SrTlI₃ (space group #161) by DD-r²SCANH with spin-orbit coupling => lowest direct band-to-band transition energy minus band gap in DD-r2SCANH 0.04 eV
Cd₂CuO₂Cl₂ (space group #139) by r²SCAN+rVV10 => net magnetization 0.00 μB per atom
BeNiSi (space group #62) by DFT-r2SCAN => bulk modulus K 178 GPa
TiMnO₄ (space group #109) by DFT-r2SCAN => V/N 9.8 A^3/atom
Cr₃KO₆ (space group #10) by r²SCAN+U => V/N 12.8 A^3/atom
Ta₂NiEuBa₂O₉ (space group #156) by r²SCAN+U => ΔHf -3.12 eV per atom
Y(OH)F₂·H₂O (space group #62) by DD-r²SCANH with spin-orbit coupling => calculated band gap Eg 10.51 eV
Th₂PtOCl (space group #164) by r²SCAN+rVV10 => net magnetization 0.12 μB per atom
Mn₄PN₅ (space group #5) by DFT-r2SCAN => net magnetization 0.00 μB per atom
Co₂Cs₅O₇ (space group #42) by r²SCAN+U => ΔHf -1.31 eV per atom
CoRb₃S₃ (space group #176) by DFT-r2SCAN => density ρ 2.71 g/cc, energy relative to competing phases 30 meV per atom, atomisation energy per atom 3.29 eV per atom
SrMo6S8 (space group R-3) by DFT-r2SCAN => maximum local moment m_max 0.16 Bohr magnetons, μ0M 0.07 T, unsigned degree of spin polarisation at EF 19 %, magnetic energy difference ΔE = E_other − EFM (lowest-energy other order) 5 meV per magnetic atom
OsSr₂H₆ (space group #225) by DFT-HSE06 => calculated band gap Eg 3.68 eV
Bi₂AuBa₂ (space group #72) by DFT-r2SCAN => ΔHf -0.88 eV per atom
WV₂Ti (space group #216) by DFT-r2SCAN => ΔHf 0.01 eV per atom
Co₁₉O₂₀ (space group #1) by r²SCAN+U => V/N 12.1 A^3/atom
AuLiCl₂ (space group #13) by DFT-r2SCAN => calculated Eg^dir 2.56 eV, calculated SOC-corrected band gap 2.10 eV
Na2Y3CuGe3 (space group Amm2) by DFT-r2SCAN => V/N 22.1 A^3/atom
Ca₂Si (space group #225), compare: structure by LDA against the same structure => total energy in the local density approximation minus that of the lower structure in the attempt's report 43 meV per atom
Bi2Ge2SbTe5 (space group R-3m) by r²SCAN+D4 => net magnetization 0.00 μB per atom
Pb₂BaF₆ (space group #159) by HSEsol => ΔHf -2.92 eV per atom
BeIr (space group #221) by DFT-PBE => density ρ 15.23 g/cc, energy relative to competing phases -254 meV per atom, atomisation energy per atom 6.09 eV per atom, density of states at the Fermi level 0.60 per eV per atom
Na2BaNiO4 (space group I-42m) by r²SCAN+U => net magnetization 0.00 μB per atom
AgRbSiP₂ (space group #66) by DFT-HSE06 => calculated band gap Eg 1.23 eV